Computed values

C at the Σ9 (111)/(-1-15)[1-10] asymmetric tilt grain boundary in fcc Cu, one solute atom per 1.00 nm² by PBEsol (remark: the same calculation in r2SCAN missed its lab check) -> segregation energy from interstitial solution in bulk copper to the energetically most favourable site (negative if bound) -0.71 eV